DFT results

compound; symmetry; theory; volume [Å3/atom]
TiNi3; P63/mmc; r2SCAN; 11